Computed values

crystalline Cu3Pt gate electrode on amorphous HfO2, with 4.5 interfacial O atoms per nm² | r2SCAN with HSE06 band edges (remark: a learned potential made the glass; doubtful) | Φ_Bp 2.052 eV
Rh(111) on MoN(10−11) (δ-MoN structure) | r2SCAN+rVV10 | work of separation W_sep 3.86 J/m2 | interfacial work of adhesion (bounded above by 2γ of the metal) 3.86 J/m2 | contact angle (CA) 63 deg | film–substrate separation 1.91 angstrom
MoSe2(0001) [P6_3/mmc]/SnF4(001) [I4/mmm] | r2SCAN+rVV10 with HSE06 band edges | valence band lineup (MoSe2 measured from SnF4) 5.19 eV | conduction band lineup (MoSe2 measured from SnF4) 1.04 eV
monolayer h-BN/Sb(0001) | r2SCAN+rVV10 with HSE06 band edges | Φ_Bn 3.039 eV | Φ_Bp 2.582 eV
ZnSnP2(110) [I-42d]/ZnSiAs2(110) [I-42d] | r2SCAN+rVV10 with HSE06 band edges (remark: not checked against measurements) | valence band lineup (ZnSnP2 measured from ZnSiAs2) -0.22 eV | conduction band lineup (ZnSnP2 measured from ZnSiAs2) -0.19 eV
ζ-Fe2N-structured V2C(111)/Na(110) interface | r2SCAN+rVV10 | work of separation W_sep 1.30 J/m2 | interfacial work of adhesion (bounded above by 2γ of the metal) 0.53 J/m2 | contact angle (CA) 0 deg | film–substrate separation 1.60 angstrom
Sr(111) on NiGe(011) (MnP structure) | r2SCAN+rVV10 | film–substrate separation 1.74 angstrom
rock salt-structured NaCl(110)/Rh(001) interface | r2SCAN+rVV10 (remark: this method failed a lab check: a work of adhesion's change between two substrates) | work of separation W_sep 0.79 J/m2 | interfacial work of adhesion (bounded above by 2γ of the metal) 0.79 J/m2 | contact angle (CA) 138 deg
Co(0001) on LiAlO2(100) (γ-LiAlO2 structure) | r2SCAN+rVV10 with HSE06 band edges | Φ_Bn 2.83 eV
fluorite-structured BaF2(111)/Cd(0001) interface | r2SCAN+rVV10 | film–substrate separation 2.84 angstrom
Y5Si3/Ge(111) contact | r2SCAN | specific interface energy γ_i -0.44 J/m2
interface of β-Ga2O3 with β-In0.25Ga1.75O3, strained to β-Ga2O3 (001) | a dielectric-dependent hybrid + SOC | conduction band lineup (β-In0.25Ga1.75O3 measured from β-Ga2O3) -0.168 eV | calculated energy gap of β-Ga2O3 5.041 eV | calculated energy gap of β-In0.25Ga1.75O3 4.863 eV